{"compound": "InMe3 adsorbed on GaN(10-10), with one OH on each top Ga and one H on each top N", "system": "coverage 1.01 per nm², reacted: split into InC2H7O (with OH from the surface, on O) and CH3 (on Ga), 1 In-C bond opened", "method": "HSE06-D3//r2SCAN+rVV10", "remark": "not checked against measurements; other products may be lower", "reactive adsorption energy from the gas (negative if exothermic) [eV]": -1.34}